Computed values

We ran r2SCAN (VASP) on O_C at a triple Shockley stacking fault (3SSF) of type (5,3) on (0001) in SiC (P63mc, hexagonal) (4H polytype, Zhdanov notation read towards the Si face, charge state 0) and found that its V_rel (far from the fault) is 2.7 Å3.